Calculated properties

crystal  system  functional  remark  XPS chemical shift of Zn 2p3/2 from the substrate component [eV]
fluorinated wurtzite ZnO(10-10) slab, 11.9 F per nm²  surface Zn atom (bonded to 3 O, and to Cl of the adsorbate; 2.6 Å below the adsorbate-free surface's top heavy atom) beside reacted TiCl4 (split into Cl3Ti (on F, O and Zn) and Cl (on Zn)), coverage 0.75 per nm²  HSE06 ΔSCF on r²SCAN+rVV10 geometries  its lab check passed, but had no case like this; the surface is metastable, as it has a lower form; other products may be lower  0.23